Calculated properties

1. Ba2PtNiO6 (Fm-3m, No. 225): HSE12 largest spin moment on one atom 1.767 μB
2. FeAg8 (I4/mmm, No. 139): r2SCAN net moment 0.34 μB/atom
3. HfNbGaC (P-6m2): PBEsol elastic constant C33 275.6 GPa, elastic constant C44 128.2 GPa, Poisson's ratio (Hill average) 0.242, longitudinal speed of sound in a polycrystal 5.687 km/s, transverse speed of sound in a polycrystal 3.320 km/s, elastic Debye temperature 445.4 K
4. Pt3Ni3Zn2 (Pmmm, No. 47): PBEsol bulk modulus 217 GPa
5. Li3AcAs2 (P-3m1, No. 164): SevenNet-l3i5 (machine-learned potential) lowest optical phonon at the zone centre (negative if imaginary) 82.10 cm⁻¹
6. Sr2Pd3MgBi4 (P-4m2, No. 115): mBEEF volume 25.9 Å³/atom
7. Ga4AlSb5 (Cm): TPSS (remark: doubtful: the gap is so narrow that the bands may be inverted) hole mass (harmonic mean over directions) 0.047 m_e
8. Ge2Si (P6_3/mmc, No. 194): r2SCAN density 5.512 g/cm³, mean distance to the nearest neighbour 2.719 Å, lattice constant a 4.710 Å, lattice constant c 5.438 Å, mean distance from the Ge site to its first shell of neighbours 2.950 Å
9. Si2Se3 (P-31m): r²SCAN+rVV10 density 4.338 g/cm³, mean distance to the nearest neighbour 2.347 Å, lattice constant a 6.263 Å, lattice constant c 6.604 Å, mean distance from the Se site to its 3 nearest neighbours 2.522 Å
10. ScSn2TaO6 (Fm-3m): HSE06 calculated smallest direct gap 2.792 eV, median energy of the optical transitions 6.243 eV
11. Mg2ZnO3 (P-3m1, No. 164): PBEsol calculated band gap 3.04 eV
12. Mn3C (Pnma): BEEF-vdW (remark: doubtful: it includes the strain energy of another functional's geometry) energy of formation -0.09 eV/atom; vs lab value: formation enthalpy = -3.6 kcal/mol (298 K)
13. AuPt5 (C2/m, No. 12), under 16 GPa pressure: r2SCAN volume 14.8 Å³/atom
14. BaCe4Y4 (I4/mmm, No. 139): r2SCAN elastic constant C33 42.96 GPa, elastic constant C44 32.97 GPa, Poisson's ratio (Hill average) 0.239, longitudinal speed of sound in a polycrystal 3.038 km/s, transverse speed of sound in a polycrystal 1.778 km/s, elastic Debye temperature 183.8 K
15. Cu3Ni (P63/mmc): r2SCAN density of states within about 0.2 eV of the Fermi level 0.457 states/eV per atom
16. Hf2Ti2NbN5 (R-3m, No. 166), +2.4% biaxial strain in (0001), no Poisson relaxation: r²SCAN+SOC density of states within about 0.2 eV of the Fermi level 0.371 states/eV per atom
17. 2H-ScCuO2, +1.5% uniaxial deformation along [0001], cell otherwise fixed: GLLB-SC mean electron mass 0.72 m_e
18. SrAu3Al2 (P6/mmm): r²SCAN+SOC volume 20.2 Å³/atom
19. TaCo (Pm-3m, No. 221), (001)-plane biaxial strain: -1%: HSE06 (remark: not the ground state; doubtful) energy relative to the unstrained cell 3.188 meV/atom, mean in-plane stress, positive in tension -3.493 GPa
20. GaAl4N2P3 (R3m, No. 160): PBEsol energy of formation -0.52 eV/atom
21. ordered Pb2SnS1.5Te1.5 (P3m1, No. 156): r²SCAN+rVV10 calculated band gap 0.36 eV
22. Nb6GeSb (Pm-3, No. 200): OFR2 (remark: doubtful: the average over energy may be far from the value at the Fermi level itself, and can even change the other way) density of states within about 0.2 eV of the Fermi level 1.156 states/eV per atom
23. GaAl3P4 (Pmm2), -1.5% biaxial strain in the (100) plane: DD-RSH-CAM calculated smallest direct gap 2.133 eV
24. Fe7Pt (Cmmm, No. 65): r2SCAN (remark: doubtful: it includes the strain energy of another functional's geometry) energy of formation 0.01 eV/atom